Computed values

- amorphous InGaZnO_x (In/Ga/Zn molar ratio 1/1/4), O atom (bonded to 1 In and 3 Zn; 3.44 Å from the defect) at an O vacancy with one H 2.9 Å away (charge -1; as H on metal; the missing O was bonded to 4 Zn; the metals nearest to the vacant site are Zn at 1.1 Å, Zn at 1.6 Å, Zn at 2.2 Å, Zn at 3.2 Å and Zn at 3.3 Å): LAK on r2SCAN geometries (remark: such values missed their lab check; a learned potential made the glass; metals trap two of the electrons, and in HSE06 such forms are almost never as stable as charge +1; includes a lasting rearrangement of the glass) nuclear quadrupole coupling constant C_Q of ¹⁷O 2.54 MHz
- amorphous InGaZnO_x (In/Ga/Zn molar ratio 3/2/1), O atom (bonded to 2 In and 2 Ga; 2.59 Å from the defect) at an O vacancy (charge 0; the missing O was bonded to 1 In and 2 Ga; nearest metals In at 1.7 Å, Ga at 1.8 Å, Ga at 2.6 Å, Ga at 3.1 Å and In at 3.8 Å): HSE06 on r2SCAN geometries (remark: such values missed their lab check; a learned potential made the glass) nuclear quadrupole coupling constant C_Q of ¹⁷O -3.29 MHz
- amorphous Ga-Zn oxide (Ga:Zn = 1:1), O atom (bonded to 2 Ga and 1 Zn; to 2 Ga and 2 Zn without the defect; 2.81 Å from the defect) at an O vacancy holding one H (charge +1; as H on metal; the missing O was bonded to 1 Ga and 2 Zn; nearest metals Zn at 1.7 Å, Zn at 2.0 Å, Ga at 2.9 Å, Ga at 3.0 Å and Ga at 3.4 Å): r²SCAN (remark: such values missed their lab check; a learned potential made the glass) nuclear quadrupole coupling constant C_Q of ¹⁷O -6.03 MHz, EFG asymmetry parameter η 0.43
- amorphous InGaZnO_x (In/Ga/Zn molar ratio 1/3/2), O atom (bonded to 2 Ga and 1 Zn; 2.76 Å from the defect) (the higher in coupling of 2 such) at an O vacancy (charge 0; the missing O was bonded to 1 In and 2 Ga; nearest metals Ga at 1.6 Å, Ga at 1.8 Å, In at 2.5 Å, Ga at 3.0 Å and Zn at 3.2 Å): r²SCAN (remark: such values missed their lab check; a learned potential made the glass) nuclear quadrupole coupling constant C_Q of ¹⁷O 5.53 MHz, EFG asymmetry parameter η 0.17
- amorphous InZnO_x (In/Zn = 5/1), O atom (bonded to 3 In at 2.08 to 2.10 Å) (the lower in coupling of 2 such), pristine, quenched model 3: r2SCAN with semicore states (remark: such values missed their lab check; a learned potential made the glass; the sign means little, as η is near 1) nuclear quadrupole coupling constant C_Q of ¹⁷O -5.21 MHz
- amorphous In-Ga-Zn oxide (In:Ga:Zn = 1:4:1), O atom (bonded to 1 In, 1 Ga and 1 Zn; 2.68 Å from the defect) at an O vacancy holding one H (charge +1; as H on metal; the missing O was bonded to 1 In, 1 Ga and 2 Zn; nearest metals Zn at 1.9 Å, Zn at 1.9 Å, In at 2.2 Å, Ga at 2.5 Å and Ga at 3.6 Å): LAK on r2SCAN geometries (remark: such values missed their lab check; a learned potential made the glass) nuclear quadrupole coupling constant C_Q of ¹⁷O 3.97 MHz
- amorphous InGaO_x (In/Ga = 2/1), O atom (bonded to 4 In; 3.97 Å from the defect) at an O vacancy holding two H (charge 0; as two H on metals; the missing O was bonded to 4 In; nearest metals In at 2.2 Å, In at 2.2 Å, In at 2.3 Å, In at 2.4 Å and Ga at 3.7 Å): HSE06 on r2SCAN geometries (remark: such values missed their lab check; a learned potential made the glass; the sign means little, as η is near 1) nuclear quadrupole coupling constant C_Q of ¹⁷O -3.39 MHz
- amorphous GaZnO_x (Ga/Zn = 5/1), O atom (bonded to 2 Ga and 1 Zn; 3.44 Å from the defect) at two interstitial H from a split H2 (charge 0; as one H on metal and a hydroxyl; the metals nearest to either H are Ga at 1.6 Å, Ga at 2.4 Å, Ga at 2.5 Å, Zn at 2.8 Å and Ga at 3.0 Å): HSE06 on r2SCAN geometries (remark: such values missed their lab check; a learned potential made the glass) nuclear quadrupole coupling constant C_Q of ¹⁷O 5.68 MHz
- amorphous InGaO_x (In/Ga = 1/1), O atom (bonded to 5 In; 3.00 Å from the defect) at an O vacancy (charge +2; the missing O was bonded to 4 In; nearest metals In at 2.1 Å, In at 2.2 Å, In at 2.2 Å, In at 2.2 Å and Ga at 3.4 Å): HSE06 on r2SCAN geometries (remark: such values missed their lab check; a learned potential made the glass) nuclear quadrupole coupling constant C_Q of ¹⁷O 1.39 MHz
- amorphous InGaO_x (In/Ga = 1/5), O atom (bonded to 4 Ga; 2.80 Å from the defect) at interstitial H (charge -1; as a hydroxyl; nearest metals Ga at 2.3 Å, Ga at 2.7 Å, Ga at 2.7 Å, Ga at 2.7 Å and In at 2.8 Å): HSE06 on r2SCAN geometries (remark: such values missed their lab check; a learned potential made the glass; metals trap two of the electrons, and in HSE06 such forms are almost never as stable as charge +1; includes a lasting rearrangement of the glass) nuclear quadrupole coupling constant C_Q of ¹⁷O -2.44 MHz
- a-Ga2O3, O atom (bonded to 4 Ga; 2.57 Å from the defect) at interstitial H (charge +1; as a hydroxyl; nearest metals Ga at 2.4 Å, Ga at 2.4 Å, Ga at 2.6 Å, Ga at 2.7 Å and Ga at 3.4 Å): r²SCAN (remark: such values missed their lab check; a learned potential made the glass) nuclear quadrupole coupling constant C_Q of ¹⁷O 2.83 MHz, EFG asymmetry parameter η 0.11
- amorphous InZnO_x (In/Zn = 1/1), O atom (bonded to 3 In and 1 Zn; 3.73 Å from the defect) at interstitial H (charge -1; as a hydroxyl; nearest metals In at 2.5 Å, In at 2.7 Å, In at 2.8 Å, In at 2.8 Å and In at 3.1 Å): r²SCAN (remark: such values missed their lab check; a learned potential made the glass; it may ionize in a larger cell; metals trap two of the electrons, and in HSE06 such forms are almost never as stable as charge +1) nuclear quadrupole coupling constant C_Q of ¹⁷O 2.45 MHz, EFG asymmetry parameter η 0.50
- amorphous In-Ga-Zn oxide (In:Ga:Zn = 5:1:6), O atom (bonded to 1 In and 3 Zn at 1.99 to 2.17 Å), defect-free, quenched sample 6: r2SCAN with semicore states (remark: such values missed their lab check; a learned potential made the glass) nuclear quadrupole coupling constant C_Q of ¹⁷O -5.10 MHz
- amorphous In-Ga-Zn oxide (In:Ga:Zn = 3:1:2), O atom (bonded to 2 In, 1 Ga and 1 Zn; 3.30 Å from the defect) at an O vacancy with one H 3.3 Å away (charge -1; as H on metal; the missing O was bonded to 3 In and 1 Zn; the metals nearest to the vacant site are In at 1.7 Å, In at 2.1 Å, In at 2.5 Å, In at 2.7 Å and Zn at 3.7 Å): LAK on r2SCAN geometries (remark: such values missed their lab check; a learned potential made the glass; it may ionize in a larger cell; metals trap two of the electrons, and in HSE06 such forms are almost never as stable as charge +1) nuclear quadrupole coupling constant C_Q of ¹⁷O 3.08 MHz
- amorphous InGaZnO_x (In/Ga/Zn molar ratio 4/1/1), O atom (bonded to 2 In and 1 Ga; 3.31 Å from the defect) at an O vacancy with one H 3.7 Å away (charge -1; as H on metal; the missing O was bonded to 4 In; the metals nearest to the vacant site are Ga at 1.7 Å, In at 1.7 Å, In at 1.8 Å, In at 3.2 Å and Zn at 3.6 Å): r²SCAN (remark: such values missed their lab check; a learned potential made the glass; it may ionize in a larger cell; metals trap two of the electrons, and in HSE06 such forms are almost never as stable as charge +1) nuclear quadrupole coupling constant C_Q of ¹⁷O 4.19 MHz, EFG asymmetry parameter η 0.23
- amorphous InGaO_x (In/Ga = 3/1), O atom (bonded to 1 In and 2 Ga; 2.91 Å from the defect) at an O vacancy (charge +2; the missing O was bonded to 3 In and 1 Ga; nearest metals In at 2.1 Å, Ga at 2.4 Å, In at 2.5 Å, In at 2.7 Å and Ga at 3.3 Å): HSE06 on r2SCAN geometries (remark: such values missed their lab check; a learned potential made the glass; the sign means little, as η is near 1) nuclear quadrupole coupling constant C_Q of ¹⁷O 4.72 MHz